First-principles data

Boltzmann equation in r²SCAN gives CsMgS$_3$Sc in Cmcm, no. 63 (temperature: 600) an orientation-averaged phonon thermal conductivity at 600 K from r²SCAN Boltzmann transport calculations of 1.13 W/mK, a lattice thermal conductivity along the least conductive direction at 600 K (BTE, r2SCAN) of 0.47 W/mK, a r2SCAN Boltzmann-transport lattice thermal conductivity anisotropy (highest/lowest direction) at 600 K of 3.38, a mean relative phonon linewidth at 600 K (BTE, r2SCAN) of 5.81 % and a relative coherence contribution to the lattice thermal conductivity at 600 K (BTE, r2SCAN) of 18.13 %.
Boltzmann equation in r²SCAN+rVV10 gives ordered Ga$_{0.2}$Al$_{0.8}$Sb in Imm2, no. 44 (temperature: 600) an orientation-averaged phonon thermal conductivity at 600 K from r²SCAN Boltzmann transport calculations of 15.41 W/mK, a lattice thermal conductivity along the least conductive direction at 600 K (BTE, r2SCAN) of 13.74 W/mK, a r2SCAN Boltzmann-transport lattice thermal conductivity anisotropy (highest/lowest direction) at 600 K of 1.24 and a mean relative phonon linewidth at 600 K (BTE, r2SCAN) of 0.95 %.
Boltzmann equation in r²SCAN+rVV10 predicts that chalcopyrite CdSiAs2 in I-42d (temperature: 600) has an orientation-averaged phonon thermal conductivity at 600 K from r²SCAN Boltzmann transport calculations of 3.25 W/mK, a lattice thermal conductivity along the least conductive direction at 600 K (BTE, r2SCAN) of 2.98 W/mK, a r2SCAN Boltzmann-transport lattice thermal conductivity anisotropy (highest/lowest direction) at 600 K of 1.14 and a mean relative phonon linewidth at 600 K (BTE, r2SCAN) of 2.36 %.